DFT results

Within DD-r2SCANH, BaHSCl (P6_3mc, no. 186) is found to have a calculated electronic band gap of 6.24 eV.
Within hybrid DFT (HSE06), TeS (P1) is found to have a calculated electronic band gap of 1.20 eV.